{"compound": "PtTa2S4Se2", "system": "P substituting for Se in a sheet, 1 in 10", "method": "GAM", "density of states within about 0.4 eV of the Fermi level [states/eV per atom]": 0.144}